compound, space group, system, method, result
PdB, C2/m, -, r2SCAN, E_f 0.02 eV/atom
LuScVFe3, #198, (2 1 0) facet, r2SCAN, workfunction 3.31 eV
SnSF2, #2, -, r2SCAN+rVV10, E_f -1.79 eV/atom
Ca3FeRhO6, #167, -, r2SCAN+U, net magnetic moment per magnetic atom with unconstrained spin directions 0.00 μB